When Cd3HgSb4As4 (R3m) is calculated with PET-OMat-S (machine-learned potential), the highest Gamma-point phonon wavenumber of the calculated cell is 177.3 1/cm and the HgSbAs–CdSbAs mixing energy (R3m endmembers as reference) is 11.92 meV per atom.
We ran PET-OMAD-S (machine-learned potential) on orthorhombic In3AlAs4 (Pmm2) and found that its highest Gamma-point phonon wavenumber of the calculated cell is 334.0 1/cm.
When monoclinic InGaAl2P2Sb2 (Pm) is calculated with AM05, the highest Gamma-point phonon wavenumber of the calculated cell is 428.8 1/cm.
We ran DFT (r2SCAN) on tetragonal Ba4Ga4Al3Si (I-42m) and found that its highest Gamma-point phonon wavenumber of the calculated cell is 269.8 1/cm.
When tetragonal MgZnS2 (I-42d) is calculated with r2SCAN+D3(BJ), the highest Gamma-point phonon wavenumber of the calculated cell is 365.3 1/cm.
We ran SevenNet-l3i5 (machine-learned potential) on monoclinic WNb (P21/m) and found that its highest Gamma-point phonon wavenumber of the calculated cell is 222.5 1/cm.
When Mg2CdHgSSe3 (Amm2) is calculated with hybrid DFT (HSE06), the highest Gamma-point phonon wavenumber of the calculated cell is 321.4 1/cm and the Cd3HgSSe3–Mg3HgSSe3 mixing energy (Amm2 endmembers as reference) is -1.899 meV per atom.
We ran DFT-PBEsol on orthorhombic Ba5CaSi2O2 (Imm2) and found that its highest Gamma-point phonon wavenumber of the calculated cell is 322.0 1/cm.